Crystal	System	Theory	Remark	Reaction energy per H for filling the vacancy from H2 gas (negative = favorable), charge state +2 when empty and +1 when filled, Fermi level at the CBM [eV]
an O vacancy holding one H in amorphous In-Si oxide (In:Si = 14:1)	mean over sites	DFT (r2SCAN)	a learned potential made the glass; not checked against measurements	0.28